Simulation summary

Crystal, Symmetry, Case, Functional, Remark, Result
gaseous SFCl, -, name: chlorofluorosulfur, ωB97M-V without VV10//ωB97X-D3(BJ), -, magnitude of the dipole moment 0.85 D
anatase (titania), -, "substitutional aluminum on the titanium site, charge 0, spin 1/2, about Cs symmetry, nucleus: Al with 6 O at 1.85 to 1.94 Å, part of the defect, 1.94 Å from the atom with the most spin", PBEsol on HSE06 geometries, "a lower, rearranged state exists", aluminum-27 nuclear quadrupole coupling eQV_zz/h 0.82 MHz; local spin population from Voronoi analysis -0.006 electrons
breakdown of CCN already adsorbed on Co/Si-terminated CoSi(100) into CN* and adsorbed C, -, -, harmonic transition-state theory on RPBE//rev-vdW-DF2, -, log10 kf(200 °C) in s⁻¹ -3.1; log10 kf(300 °C) in s⁻¹ -0.1; log10 kf(400 °C) in s⁻¹ 2.0
N impurity at the hcp Ru (10-13)[1-210] symmetric tilt GB, -, "interstitial solute, N/A = 2.25 nm⁻²", PBEsol + Landauer transport, the same calculation in r2SCAN missed its lab check on pure metals' clean boundaries; may not be converged, "solute-induced increase in specific grain boundary resistance 0.069 fΩ m²; resistance-area product 0.389 fΩ m²; mean electron reflectivity 40.5 %; area-normalised Landauer conductance, G/A 1.040 ×10¹⁵ S/m²"
monoclinic hafnium dioxide, -, "substitutional nitrogen on the oxygen site complexed with substitutional silicon on the hafnium site, +2 charge state, spin-1/2, at the O site with 3 Hf neighbors at an average distance of 2.08 Å, near-C1 symmetry", DD-PBE0 on HSE06 geometries, -, total spin population on the Hf atoms 0.00 electrons; total spin population on the N atoms 0.73 electrons; total spin population on the O atoms 0.27 electrons; total spin population on the Si atoms 0.00 electrons
adlayer of CH3O on the Al termination of Al3Ti(110), -, 1.4 nm² of surface per periodic cell, optB88-vdW//rev-vdW-DF2, "not checked against measurements; the surface itself rearranges; may be far too high, as forms that rebuild the surface were set aside", "adlayer energy of formation normalized per adsorbate, 12.9 adsorbates per nm², reference gases CH4, H2O and H2 -0.07 eV"
two-atom system of uncharged W and Hg in free space, -, "lowest-energy state found, with respect to the isolated atoms", scalar-relativistic PBE0, "not checked against measurements; lacks spin-orbit coupling, which matters here", energy relative to the separated atoms at R = 1.2 Å 133.1 eV; energy relative to the separated atoms at R = 1.3 Å 87.27 eV; energy relative to the separated atoms at R = 1.4 Å 58.14 eV; energy relative to the separated atoms at R = 1.5 Å 39.19 eV; energy relative to the separated atoms at R = 1.6 Å 26.35 eV; energy relative to the separated atoms at R = 1.8 Å 11.95 eV
N on Se's site beside a vacancy of Se in the same plane in free-standing monolayer 2H-MoSe2, -, -, HSE06, "such sites, shapes and spins missed their lab check", "distance from N to the nearest Mo atom, charge state q = +1 1.95 Å; Bader partial charge on the N atom, cell charge +1 -1.17 e; total spin moment, charge state 0 1 Bohr magnetons; distance from N to the nearest Mo atom, charge state q = 0 1.93 Å; Bader partial charge on the N atom, cell charge 0 -1.17 e; total spin moment, charge state -1 0.0 Bohr magnetons"
initially clean Si(100)-p(2×2) with buckled dimers after adsorption of 16.9 F atoms per nm², -, "reaction F(g) → F(surface), simulation cell with a 1.18 nm² cross-section parallel to the surface", rev-vdW-DF2//r²SCAN+rVV10, "r2SCAN+rVV10 missed its lab check on metals; a rebuilt layer, which a real surface needn't reach", mean ΔE_rxn from zero up to this coverage -5.42 eV
amorphous InGaZnO4 (cooled at 3 K/ps), -, "O atom (bonded to 2 Ga and 1 Zn; 3.98 Å from the defect) at interstitial H (charge -1; as H on metal; nearest metals Ga at 1.7 Å, Zn at 1.9 Å, Ga at 2.4 Å, Ga at 2.6 Å and Ga at 3.2 Å)", HSE06 on r²SCAN geometries, such values missed their lab check; a learned potential made the glass; usually not the lowest form at this charge, ¹⁷O QCC (C_Q) 5.00 MHz
the gas-phase ion-pair formation e⁻ + GeCl2(OiPr) → GeCl2⁻ + OiPr⁺ (rearranged) + e⁻, -, -, ωB97M-V//ωB97X-D3(BJ), not checked against measurements, thermodynamic threshold energy at 0 K 5.84 eV
"Pca2₁ Hf0.5Zr0.5O2 with 12.5% Ga on cation sites, compensated by vacancies on 3.12% of O sites", -, "zero external stress, one Hf14Zr14Ga4O62 SQS supercell, one domain, index 1 for the long axis and 3 for the polar axis, pointing along P relative to fluorite", HSE06, not checked against measurements; the polar phase is strongly distorted, piezoelectric coefficient e33 -1.33 C m⁻²; piezoelectric coefficient e31 -1.70 C m⁻²; piezoelectric coefficient e32 -1.52 C m⁻²; piezoelectric coefficient e15 -0.18 C m⁻²; piezoelectric coefficient e24 0.47 C m⁻²
gas-phase reaction [AlCl2(OMe)]2 → 2 AlCl2(OMe), -, -, a collision-limit estimate on r²SCAN-D4//PBE0-D3(BJ), not checked against measurements, "maximum possible log10 k∞ at 200 °C, k∞ in s⁻¹ -11.1; maximum possible log10 k∞ at 300 °C, k∞ in s⁻¹ -5.5; maximum possible log10 k∞ at 400 °C, k∞ in s⁻¹ -1.6"
metal-insulator-metal stack of monoclinic (010) HfO2 with (001) TiN electrodes and an additional oxygen dose of 3.7 × 10¹⁴ atoms/cm², -, added Mg atom (bonded to 5 O at 1.96 to 2.17 Å; 3.2 Å into the monoclinic HfO2(010) from the electrode's outer plane) at Mg on Hf's site (3.2 Å into the monoclinic HfO2(010) from the electrode's outer plane) in a stack, PBEsol ΔSCF on r²SCAN geometries, atoms' shifts narrowly missed their lab check; one small model of the interface; the oxide's binding energies are probably too high, "Mg 2p core-electron binding energy (CEBE) from the Fermi level, with one-line calibration to experiment 49.66 eV"
[Ti(C6H8N3O2)(OH)3](aq), -, "distorted octahedral, singlet, ligand bound by 1 amine N, 1 carboxyl O and 1 ring N, protonated at ring N; ligand, in any protonation state: L-histidinate", ωB97M-V/SMD//B3LYP-D4 with no outer waters, -, HOMO energy -8.938 eV; E_LUMO (possibly a diffuse state) 0.602 eV; continuum solvation energy -162.8 kJ/mol; total dipole μ_tot 14.17 D
"Si0.5Ge0.5(100)-(2×1), with one Cl on each dimer atom", -, "BCl3 adsorbed, 1.22 nm² cell, gas at 10 Pa", transition-state theory on r²SCAN+rVV10, not checked against measurements; one random arrangement of the alloy, "lg θeq for molecular adsorption at 250 °C, with no reactions considered -9.5"
monocation [Mg(OH)(H2O)5]⁺ in water solution, -, "singlet state, octahedral geometry", ωB97M-V/SMD//B3LYP-D4 with no outer waters, -, HOMO energy -9.908 eV; E_LUMO (possibly a diffuse state) 0.461 eV; continuum solvation energy -359.2 kJ/mol; electric dipole moment μ (centre-of-mass origin) 7.98 D
amorphous In-Ga-Zn-O (In:Ga:Zn = 1:2:1), -, "Ga atom (neighbours O at 1.81, 1.81 and 1.91 Å; H at 1.60 Å; nearest metal Zn at 2.72 Å; 1.6 Å from the defect) at an O vacancy holding two H (charge 0; as two H on metals; the missing O was bonded to 1 In, 2 Ga and 1 Zn; nearest metals Ga at 1.8 Å, Ga at 2.1 Å, In at 2.1 Å, Zn at 2.6 Å and Zn at 3.6 Å)", HSE06 ΔSCF on r²SCAN geometries, not checked against measurements; a learned potential made the glass, Ga 2p core-level binding energy shift relative to the Ga average in the defect-free film -0.06 eV
*Al(CH3)Br2 → *Al(CH3)Br + *Br on Al3Ta(110) (Al-terminated), -, -, r²SCAN+rVV10//rev-vdW-DF2, the same calculation in rev-vdW-DF2 missed its lab check, reaction barrier measured from the adsorbed reactant 0.50 eV; ETS − E(gas-phase reactant) -1.72 eV
NF3 on CH3-passivated amorphous SiO2 with 4.1 Si-bound CH3 groups per square nanometre, -, "not dissociated, surface concentration 0.69E14 cm-2", rev-vdW-DF2//r²SCAN+rVV10, "not checked against measurements; one small patch, and a learned potential made the glass; at best metastable, as a reacted form is lower in r2SCAN+rVV10", "energy of adsorption, negative when adsorption is favorable -0.24 eV"
"fluorinated alpha-Al2O3(0001), 15.3 F/nm²", -, "top Al atom (originally bonded to 3 O and 3 F) carrying 2 dmae (the surface has 2 F fewer; dmae = 2-dimethylaminoethoxide), simulation cell with a 1.37 nm² cross-section parallel to the surface", r²SCAN+rVV10, a state may be metastable, "Al Bader charge 2.60 e; overall QTAIM (Bader) charge of the ligands -1.64 e; Δz(Al), outward positive 0.07 Å; shortest Al–surface bond length 1.78 Å; number of unbroken bonds between the Al atom and the surface 4"
clean AlN(10-10) slab, -, "C atom (bonded to 2 O and C, and to N of the surface) of intact adsorbed acetic acid, adsorbed at an areal density of 1.08/nm²", r²SCAN ΔSCF on r²SCAN+rVV10 geometries, "its lab check passed, but had no case like this; at best metastable, as a reacted form is lower", C 1s XPS peak position on a binding-energy scale zeroed at the adsorbate-free surface's vacuum level and calibrated with one measured line 292.64 eV
hexagonal CaGaGe, P63/mmc, at the r2SCAN equilibrium geometry, LAK + Boltzmann transport with a constant relaxation time, the same calculation in r2SCAN missed its lab check on Hall coefficients for a constant mean free path; the mean Hall coefficient's sign depends on the scattering that is assumed; so anisotropic that a polycrystal's value can lie far from the mean, "ordinary low-field Hall coefficient RH for B ∥ a at 295 K (negative for electrons) 3.48 ×10⁻¹⁰ m³/C; weak-field ordinary Hall constant at 295 K for a c-axis field (positive if hole-like) 23.7 ×10⁻¹⁰ m³/C; ordinary RH at 295 K (low-field limit, directional average, negative if electron-like) 10.2 ×10⁻¹⁰ m³/C"
gas-phase reaction e + HfCl3(OH) → HfCl2(OH) + Cl⁺ + 2e, -, -, B2GP-PLYP-D3(BJ)//ωB97X-D3(BJ), not checked against measurements, thermodynamic threshold energy at 0 K 18.18 eV
Y-doped antipolar orthorhombic Pbca Hf0.5Zr0.5O2 with 18.8% Y on the cation sites and 4.69% charge-compensating O vacancies on the O sites, -, "unstressed, disorder represented by a single Hf13Zr13Y6O61 quasirandom cell", r²SCAN+rVV10, the antipolar phase is strongly distorted; a more distorted form of the stress-free antipolar phase is lower, average Bader charge of Y 2.25 e; average Bader charge of Hf 2.72 e; average Bader charge of Zr 2.69 e; average Bader charge of O -1.37 e
hydrolytic cleavage of the Si–O bond in aqueous Si(OH)F2-OH, -, "3 additional explicit water molecules, pure water, associative mechanism", PBE0-D3(BJ)/SMD//B3LYP-D4, this method missed its lab check; the change with temperature is unreliable; a lower path may exist, "log₁₀(k_TST/s⁻¹) per bond (pure H₂O, 80 °C) 1.7; log₁₀(k_TST/s⁻¹) per bond (pure H₂O, 160 °C) 2.2"
addition MoO2Br2(g) + H2(g) → Mo(OH)2Br2(g), -, -, ωB97X-D3(BJ), -, molar activation entropy from infinitely separated reactants along the singlet reaction path at 1 bar and 298 K -126.8 J/(mol K); change in zero-point energy on going from the free reactants to the singlet transition state 7.9 kJ/mol
gas-phase ion-pair dissociation e⁻ + SiH2ClBr → SiH2Cl⁺ + Br⁻ + e⁻, -, -, r²SCAN-D4//ωB97X-D3(BJ), not checked against measurements, thermodynamic threshold energy at 0 K 8.62 eV
electron-impact ion-pair formation from gas-phase RuF(CO)2 producing RuF(CO)⁻ and CO⁺, -, -, PBE0-D3(BJ)//ωB97X-D3(BJ), not checked against measurements, thermodynamic threshold energy at 0 K 14.12 eV
B19 AuCd, Pmma, -, r²SCAN+SOC + Boltzmann transport, the same calculation in r2SCAN missed its lab check, "ρa(295 K), phonon-limited 8.35 μΩ-cm; b-axis phonon-limited resistivity at 295 K 10.4 μΩ-cm; electron-phonon resistivity at 295 K along [001] 10.2 μΩ-cm; orientationally averaged phonon-limited resistivity at 295 K 9.53 μΩ-cm"
isolated slab with 6 metal-atom layers built from bulk ferroelectric Pca21 Hf0.5Zr0.5O2 in the (100) orientation, -, "unpassivated surfaces, +1.5% equibiaxial strain, polar direction c, Hf and Zr ordered in alternate layers", r²SCAN+rVV10, not checked against measurements; it may have no barrier to the lower form; only metastable; the k-mesh can miss a band edge, Eea relative to the bulk conduction-band edge (positively polarised face) 3.36 eV; Eea relative to the bulk conduction-band edge (negatively polarised face) 3.53 eV
the reaction MoHCp(CO)3(g) + 5/2 N2H4(g) → Mo(s) + 5 HCN(g) + 3 CO(g) + 11/2 H2(g), -, -, optB88-vdW//rev-vdW-DF2, "this method missed its lab check, putting depositions too far uphill", "reaction energy without zero-point or thermal corrections 7.62 eV; ΔrG at 200 °C, pi = 1 bar for every gas -0.74 eV; ΔrG at 300 °C, pi = 1 bar for every gas -2.15 eV; ΔrG at 400 °C, pi = 1 bar for every gas -3.57 eV"